{"formula": "monoclinic Co3Se4O10Cl2", "sg": "C2/m, monoclinic", "xc": "r2SCAN+rVV10", "maximum spin magnetic moment on a single atom [μB]": 2.638}
{"formula": "stannite-type Cu2HgGeS4", "case": "cobalt-for-germanium substitution, site fraction 1/5", "xc": "PET-OMat-S+D3(BJ) (machine-learned potential)", "substitution energy [eV]": 0.82}
{"formula": "tetragonal HfZrAu2Ge4", "sg": "P4mm, tetragonal", "case": "neutral vacancy on the hafnium sublattice, 32-atom supercell", "xc": "vdW-DF2", "electronic density of states near the Fermi level (within about 0.4 eV) [states/eV per atom]": 0.458}
{"formula": "cubic ZrIrPdAl", "sg": "F-43m, cubic", "case": "neutral zirconium-on-palladium antisite, 32-atom supercell", "xc": "PBEsol", "electronic density of states near the Fermi level (within about 0.4 eV) [states/eV per atom]": 0.604}
{"formula": "trigonal PtAgBi2", "sg": "P-3m1, trigonal", "case": "(10-10)-oriented surface, thickness t = 7.7 Å", "xc": "optB88-vdW", "remark": "doubtful", "WF [eV]": 4.32}
{"formula": "TiRhPtZn", "sg": "I-4m2", "case": "(100) surface, 4.0 Å film", "xc": "AM05", "calculated energy gap [eV]": 0.00}
{"formula": "rhombohedral Hf6NbC7", "sg": "R-3m, rhombohedral", "case": "neutral vacancy on the carbon sublattice (site 4 of 4), 42-atom supercell", "xc": "r2SCAN+rVV10", "electronic density of states near the Fermi level (within about 0.4 eV) [states/eV per atom]": 0.194}
{"formula": "orthorhombic Pd14CuBi", "sg": "Amm2, orthorhombic", "case": "neutral copper-on-palladium antisite (site 2 of 7), 32-atom supercell", "xc": "HSE06", "electronic density of states near the Fermi level (within about 0.4 eV) [states/eV per atom]": 0.856}